First-principles data

1. BCl (P4_2/nmc, tetragonal), at p = 2 GPa: HSE06+D3 lattice constant a 7.801 Å, lattice constant c 5.158 Å, density 1.958 g/cm³, mean distance to the nearest neighbour 1.690 Å, shortest distance from B to its first shell of neighbours 1.672 Å, longest distance from B to its first shell of neighbours 1.707 Å; vs measured: BCl (P42/nmc) at ambient pressure: a = 8.09, c = 5.45 Å (single crystal, single-crystal X-ray diffraction), density = 1.724 g/cm³ (single crystal, X-ray density, single-crystal X-ray diffraction)
2. Ga2PtZr (Cmcm, orthorhombic): LDA density of states within about 0.4 eV of the Fermi level 0.423 states/eV per atom